Computed values

pair of H atoms in an O vacancy of amorphous InGaZnO4 (cooling rate 270 K/ps) by HSE06 (relaxed in HSE06) (remark: a learned potential made the glass; not checked against measurements) -> standard deviation over sites of the lowest single-hop barrier (charge 0, H moves among the metals) 0.66 eV, standard deviation over sites of the lowest single-hop barrier (charge 0, from two H on metals to one H on metal and a hydroxyl) 0.36 eV
an O vacancy holding one H in amorphous In-Zn oxide (In:Zn = 1:5) by DD-PBE0 (remark: a learned potential made the glass; not checked against measurements; in r2SCAN it would probably ionise first at some sites) -> standard deviation over sites of the lowest single-hop barrier (charge +1, from H on metal to a hydroxyl) 0.24 eV